formula; system; functional; remark; result
isolated neutral Se–La diatomic system; lowest-lying state found, central collision (b = 0), energy in the centre-of-mass frame; scalar-relativistic ωB97M-V; not checked against measurements; "internuclear separation at closest approach for E = 1000 eV 0.683 angstrom; internuclear separation at closest approach for E = 3000 eV 0.4808 angstrom"
surface reaction SiN(ads) → N(ads) + Si(ads) on Si-terminated t-WSi2(112), t = tetragonal; -; harmonic transition-state theory on rev-vdW-DF2; "this method missed its lab check on barriers; the surface itself rearranges; the saddle has no imaginary mode on a rigid slab"; "log10(k1/s⁻¹), forward step, T = 200 °C 7.5; log10(k1/s⁻¹), forward step, T = 300 °C 8.4; log10(k1/s⁻¹), forward step, T = 400 °C 9.1"
InGaZnO4 in a low-density amorphous state at 4.75 g/cm³; "Zn atom (with a share of the trapped electrons; neighbours O at 2.00, 2.00 and 2.40 Å; nearest metal In at 2.61 Å; 3.88 Å from the defect) at interstitial H (charge -1; as a hydroxyl; nearest metals Zn at 2.3 Å, Ga at 2.3 Å, In at 2.6 Å, In at 2.8 Å and In at 2.8 Å)"; r2SCAN; "such values missed their lab check; a learned potential made the glass; it may ionize in a larger cell; metals trap two of the electrons, and in HSE06 such forms are almost never as stable as charge +1; includes a lasting rearrangement of the glass"; "C_Q(⁶⁷Zn) 29.2 MHz; quadrupole asymmetry parameter η 0.46"
organosilicate glass (SiCOH) with 25% of its bridges as Si-CH2-Si (Si32C16O48H32 model); one CH4 molecule, at the bottleneck of one simulation cell, centered 1.63 Å from the nearest atom of the unperturbed glass, shortest guest–host contact H···H 1.97 Å; PBE0-D3(BJ) on r2SCAN+rVV10 geometries; "not checked against measurements; the glass is a bond-switching model; one of the path's saddles is unconfirmed, so the barrier may be too low"; "energy barrier for permeation from the gas phase to the highest saddle point on the most favourable path through the glass 0.35 eV; diffusion barrier (highest point on the lowest-barrier path through the glass, relative to the lowest-energy site) 0.67 eV"
W (110), bare; "reaction Hf(NMe2)4 → C8H23HfN4* + H* (by C-H scission; Hf(NMe2)4 = tetrakis(dimethylamido)hafnium) at a full inhibitor layer of hexafluoroacetylacetone (enol) (bound by Hhfac → C5HO2F6* + ½ H2; 2.0 per nm²), less one molecule per cell,, 1.48 nm² supercell, gas pressure 10 Pa"; transition-state theory on optB88-vdW//r2SCAN+rVV10; "not checked against measurements; with estimated vibrations"; "Arrhenius activation energy Ea with the adsorbed state as initial state, T = 250 °C 0.70 eV; log10 of the forward rate constant from the adsorbed state (s⁻¹) at 250 °C 6.3; lg(k_rev/s⁻¹), T = 250 °C -3.4; log10 of the reaction probability at 250 °C -2.5"
alpha-Si3N4; substitutional Pt impurity at the Si site (Pt_Si), substitutional on Wyckoff site 6c, surrounded by 4 nitrogen atoms at a mean 1.74 Å, atoms taken from and returned to the pure elements; HSE06; "a hybrid suits this metal reservoir poorly; not checked against measurements"; "E_f(q = -2, EF = E_VBM) 14.39 eV; E_f(q = -3, EF = E_VBM) 18.73 eV; E_f(q = -4, EF = E_VBM) 23.29 eV"
NH3 adsorbate on Si(110) with a complete Si–H termination layer; non-dissociative adsorption, θ = 0.80 nm⁻²; RPA@PBEsol//r2SCAN+rVV10; not checked against measurements; adsorption energy (negative if bound) -0.10 eV
the asymmetric 8.9° tilt grain boundary about [111], (0 1 -1)/(1 5 -6) in fcc Rh; -; RPBE; "not checked against measurements; a lower structure may exist"; interfacial energy of the grain boundary 1.03 J m⁻²